compound; symmetry; system; theory; remark; result
KNaRbIrH6; No. 216; -; MS1; -; energy of formation -0.3 eV per atom
MgScPdIn; No. 216; -; DFT (LDA); -; "density of states within about 0.2 eV of the Fermi level 0.506 states/eV per atom; mean Fermi velocity 5.885 10⁵ m/s"
MnMoCo2; No. 123; -; SOGGA; -; volume 11 Å³ per atom
PbSnAs2; I-42d; -; DFT (r2SCAN); doubtful: it relaxed to a cell whose proportions differ from the given one's by over 8%; "elastic constant C11 88.17 GPa; elastic constant C12 50.51 GPa; elastic constant C13 32.85 GPa; elastic constant C33 21.12 GPa; elastic constant C44 14.23 GPa"
CsTlInNbTe4; No. 23; -; PET-OMat-S (machine-learned potential); -; volume 41 Å³ per atom
MgCdZn2Te4; No. 82; -; DFT-PBEsol; -; bulk modulus 44 GPa
TaMn4Ru; F-43m; -1% biaxial strain in the (111) plane; hybrid DFT (HSE06); -; calculated band gap 0.0 eV
TaTi2W3C3; P3m1; -; DFT (r2SCAN); -; resistivity at 300 K 30 μΩ cm